r2SCAN run on bcc Mo, (001) slab, 9.5 Å film (remark: doubtful: it includes the strain energy of another functional's geometry) finished: surface energy = 3.43 J/m² [expt.: Mo (Im-3m): mean surface energy 1.96 J/m² (at melting point)]
PBE run on Zn₂SO (space group P4/mmm), (110) slab, 4.7 Å film (remark: doubtful: it includes the strain energy of another functional's geometry) finished: surface energy = -0.17 J/m²
SevenNet-0 (machine-learned potential) run on bcc Nb, (001) slab, 9.9 Å film finished: surface energy = 2.65 J/m² [expt.: Nb (Im-3m): mean surface energy 2.21 J/m² (at melting point, in vacuum, zero creep)]
PBEsol run on orthorhombic Cd₂SnO₄, (010) slab, 14.9 Å film finished: surface energy = 0.95 J/m²
PBE run on rock-salt TiN (space group Fm-3m), (001) slab, 10.6 Å film finished: surface energy = 1.22 J/m²
PBE run on SnGeO₄ (space group I4₁md), (110) slab, 9.4 Å film finished: surface energy = 0.81 J/m²
PET-OMat-S (machine-learned potential) run on CuGaAl (space group F-43m), (110) slab, 10.1 Å film finished: surface energy = 1.06 J/m²
MACE-MPA-0 (machine-learned potential) run on rock-salt ZrN, (001) slab, 11.5 Å film finished: surface energy = 1.40 J/m²
SevenNet-0 (machine-learned potential) run on alpha-PbO2-type GeO₂ (space group Pbcn), (010) slab, 5.4 Å film finished: surface energy = 0.96 J/m²
PBE+D4 run on CdZnS2 (space group P3m1), (11-20) surface, 5.9 Å film (remark: doubtful: it includes the strain energy of another functional's geometry) finished: surface energy = 0.54 J/m²
r2SCAN+D3(BJ) run on HfTaNbC₃ (space group Imm2), (010) slab, 9.0 Å film finished: surface energy = 2.01 J/m²
LDA run on Al3PN2 (space group Cmc21), (110) surface, 10.1 Å film (remark: doubtful: it includes the strain energy of another functional's geometry) finished: surface energy = 1.50 J/m²
PET-OMat-S (machine-learned potential) run on CSi₂ (space group Imma), (110) slab, 5.1 Å film finished: surface energy = 0.96 J/m²
PET-MAD-S 1.6 (machine-learned potential) run on PdSeS (space group Pca2₁), (100) slab, 5.7 Å film finished: surface energy = 0.79 J/m²
WC run on CoNiAl₂ (space group Pmma), (100) slab, 8.1 Å film (remark: doubtful: it includes the strain energy of another functional's geometry) finished: surface energy = 1.92 J/m²
PBEsol run on KCuS₂ (space group Cmcm), (100) slab, 8.1 Å film finished: surface energy = 0.21 J/m²